{"compound": "NH2 adsorbed on α-cristobalite SiO2(101) with 4.9 Si-H per nm²", "system": "molecular adsorption, coverage 0.61 nm⁻²", "method": "rev-vdW-DF2//r²SCAN+rVV10", "remark": "not checked against measurements; at best metastable, as a reacted form is lower in r2SCAN+rVV10", "ΔE_ads (negative means binding) [eV]": -0.12}
{"compound": "Pt", "space_group": "Fm-3m", "system": "[100] tensile deformation with full transverse and shear relaxation", "method": "DFT-r2SCAN", "remark": "a lower, probably false magnetic state was set aside; sensitive to the electronic smearing; past the first instability in r2SCAN", "true stress in tension at 22.5% strain [GPa]": 27.2, "true stress in tension at 25% strain [GPa]": 28.0, "true stress in tension at 27.5% strain [GPa]": 28.4, "true stress in tension at 30% strain [GPa]": 28.5, "true stress in tension at 32.5% strain [GPa]": 28.3, "true stress in tension at 35% strain [GPa]": 28.2}
{"compound": "single interstitial Ta atom in a-SiO2", "system": "q = 0, cell-to-cell mean", "method": "HSE06 on r²SCAN geometries", "remark": "not checked against measurements; a learned potential made the glass; a lower path may be missing", "diffusion barrier for 10 Å of travel starting at the global-minimum site [eV]": 3.79}
{"compound": "amorphous In-Ga oxide (In:Ga = 1:5)", "system": "O atom (bonded to 1 In and 2 Ga; 2.26 Å from the defect) at an O vacancy holding one H (charge +1; as H on metal; the missing O was bonded to 3 Ga; nearest metals Ga at 1.5 Å, Ga at 1.9 Å, Ga at 3.4 Å, Ga at 3.6 Å and Ga at 3.6 Å)", "method": "HSE06 on r²SCAN geometries", "remark": "such values missed their lab check; a learned potential made the glass; includes a lasting rearrangement of the glass", "¹⁷O quadrupolar coupling constant C_Q [MHz]": 6.05}
{"compound": "non-crystalline In-Zn oxide of metal composition In:Zn = 1:5", "system": "O atom (neighbours Zn at 1.88 Å (which has 4 O), Zn at 2.00 Å (4 O), In at 2.03 Å (5 O); 2.5 Å from the defect) at interstitial H (charge -1; as H on metal; nearest metals Zn at 1.7 Å, Zn at 1.7 Å, Zn at 2.1 Å, Zn at 2.6 Å and In at 3.1 Å)", "method": "LAK ΔSCF on r²SCAN geometries", "remark": "not checked against measurements; a learned potential made the glass; usually not the lowest form at this charge; without the cell's charged background, about 0.2 eV higher per unit of positive charge", "O 1s BE shift vs. mean O BE of the defect-free film [eV]": -0.97}
{"compound": "4H-SiC", "system": "zinc at the silicon position, Si_h site, net magnetic moment 3 μB when the charge is +1 and 2 μB when it is 0", "method": "DFT-r2SCAN", "remark": "the spin is unsure; one charge would lose its carrier to a band; such energies were too low in their lab check", "vertical transition energy for radiative electron capture, initial charge state +1 [eV]": 2.39, "vertical photoionization energy for hole emission from charge state +1 [eV]": 0.22}
{"compound": "aqueous conversion of [WO(C4H4O6)(OH)(H2O)] (distorted square pyramidal, doublet, ligand bound by 1 alcohol O and 1 carboxyl O, protonated at alcohol O and carboxyl O) to [W(C4H4O6)(OH)3(H2O)] (octahedral, doublet, ligand bound by 1 alcohol O and 1 carboxyl O, protonated at alcohol O and carboxyl O)", "system": "balanced by liquid water; ligand, in any protonation state: L-tartrate", "method": "r²SCAN-D4/SMD//B3LYP-D4 with no outer waters", "remark": "not checked against measurements", "standard-state Gibbs free energy change (25 °C) [kJ mol⁻¹]": 8.9}
{"compound": "ordered In0.25Al0.75P", "space_group": "P-43m", "system": "nitrogen interstitial, ordered alloy", "method": "DFT-HSE06", "remark": "a lower state may be missing; this method missed its lab check on levels", "zero-phonon line (ZPL) for hole capture at q = -1 [eV]": 1.34, "Franck–Condon shift for hole capture at charge -1 [eV]": 0.58, "average phonon energy for hole capture in charge state -1 [meV]": 50, "lower bound on the Huang–Rhys factor S for hole capture in charge state -1": 11.6, "classical hole capture barrier from the configuration coordinate diagram (initial charge -1) [eV]": 0.25, "emission peak energy for radiative hole capture in charge state -1 [eV]": 0.76}
{"compound": "otherwise H-passivated Si(001)-(2×1) surface", "system": "band of the rock of GeH3 bonded to Sn (2 modes per cell) at the reacting site after the step Ge2H6(g) → GeH3* + GeH3* (at the two atoms of one dimer (bare Si and bare Sn)), 2.4 nm² surface cell", "method": "rev-vdW-DF2", "remark": "the product may have lower forms", "intensity-weighted centroid of the harmonic frequencies [cm⁻¹]": 415}
{"compound": "near-interface oxygen vacancy in the a-Al2O3/ZnO(11-20) stack", "system": "distance to interface 1 = 2.1 Å, in a-Al2O3, Al coordination number 3", "method": "DFT-HSE06", "remark": "one site in one model; one charge is only metastable; a charge may be bound only by the small cell; this method missed its lab check", "+1/0 trap level above the ZnO valence band edge [eV]": 3.25, "thermodynamic transition level (+1/0), energy below the conduction band edge of ZnO [eV]": -0.73, "Et − Ev (+1/0), a-Al2O3 [eV]": 3.12, "separation between the amorphous Al2O3 conduction-band edge and the +1/0 trap level, EC − Et [eV]": 2.32}
{"compound": "amorphous In-Ga-Zn-O (In:Ga:Zn = 3:1:1)", "system": "In atom (bonded to 5 O and 1 H; to 5 O without the defect; 2.18 Å from the defect) at interstitial H (charge -1; as H on metal; nearest metals In at 1.8 Å, In at 2.2 Å, In at 2.8 Å, Ga at 3.6 Å and In at 3.6 Å)", "method": "LAK on r²SCAN geometries", "remark": "such values missed their lab check, which had only other elements; a learned potential made the glass; the structure isn't a minimum in HSE06; usually not the lowest form at this charge; includes a lasting rearrangement of the glass", "QCC C_Q for In-115 [MHz]": -260}
{"compound": "TiSi", "space_group": "Pnma", "system": "vacancy-mediated migration of germanium, substituting for Si, with an Si vacancy partner, cell setting b < c < a, rich conditions bounded by the elemental phases or by spontaneous vacancy formation, other compounds neglected", "method": "DFT-r2SCAN", "remark": "this method missed its lab check; diffusion in real samples may be far faster", "diffusion activation energy at the equilibrium vacancy concentration under Ti-rich conditions [eV]": 4.17, "diffusion activation energy at the equilibrium vacancy concentration under Si-rich conditions [eV]": 5.78}